Computed values

trilead tetraoxide in Pbam, Br incorporated on the O sublattice (BrO) (3-fold site), on 1 of 16 sublattice sites by LDA (remark: doubtful: it includes the strain energy of another functional's geometry) -> ΔE_sub 2.44 eV
MgGeP2 in I-42d, Hf substituting for Mg, 1 in 8 by r2SCAN+D3(BJ) -> ΔE_sub 1.43 eV